full-Heusler MnFe<sub>2</sub>Si, Be incorporated on the Fe sublattice, x_Be = 12.5%
functional: PBEsol
remark: doubtful: the average over energy may be far from the value at the Fermi level itself, and can even change the other way
spin polarization around the Fermi energy: 76.00 %

Ti<sub>4</sub>Nb<sub>2</sub>CN<sub>5</sub> in C2/m, no. 12, Cl incorporated on the N sublattice (site 3 of 3), 1 in every 15 substituted
functional: TM
electronic DOS in a window of about ±0.4 eV centered on the Fermi energy: 0.413 states/eV per atom

TiGe (titanium germanide) in Cmcm, no. 63, (001) facet, 9.2 Å slab
functional: MACE-MPA-0 (machine-learned potential)
surface energy per unit area: 1.6 J m-2

Hf<sub>5</sub>Nb<sub>3</sub>CN<sub>7</sub> in Pm, no. 6, neutral C interstitial, 32-atom supercell
functional: r2SCAN
largest displacement magnitude among host-lattice atoms: 0.598 Å

Al<sub>7</sub>As<sub>2</sub>Sb<sub>5</sub> in P1, no. 1
functional: LDA
theoretical width of the largest electronic gap close to E<sub>F</sub>: 0.334 eV
theoretical HOMO-LUMO gap: 0.334 eV

Ga5P4Sb in I-4, (100) surface, 4.4 Å film
functional: HSE12s+SOC
theoretical band gap: 0.0 eV

AlB2-type NbB2 in P6/mmm, Rh substituting for Nb, 1 in 8
functional: r2SCAN
unit-cell parameter a: 3.082 Å
unit-cell parameter c: 3.376 Å
mean dopant–neighbour distance over the 12 closest atoms: 2.498 Å
per-atom volume change ΔV/V<sub>0</sub>: 0.778 %

Sn<sub>3</sub>C<sub>5</sub> (tin carbide) in P-43m, no. 215
functional: PBEsol
electronic DOS in a window of about ±0.4 eV centered on the Fermi energy: 0.232 states/eV per atom

Mg<sub>2</sub>V<sub>2</sub>O<sub>7</sub> (magnesium vanadium oxide) in C2/m, no. 12
functional: SevenNet-0 (machine-learned potential)
K<sub>0</sub>: 96 GPa

Al4NP3 in R3m, (11-20) surface, 3.7 Å film
functional: BEEF-vdW
E<sub>vac</sub> − E<sub>VBM</sub>: 6.2 eV

MnPt3O8, Sb substituting for Pt in a sheet, 1 in 9
functional: LDA+U
total spin moment m<sub>s</sub> of the cell: 10 Bohr magnetons
largest single-site spin moment (m<sub>max</sub>): 3.542 Bohr magnetons

Mg-Hf-Pt-Pd compound MgHfPtPd in F-43m, no. 216, neutral antisite Hf on the Pt sublattice, 32-atom host supercell, chemical potentials taken from the elemental phases
functional: HSE06
remark: doubtful: it includes the strain energy of another functional's geometry
formation energy: 4.4 eV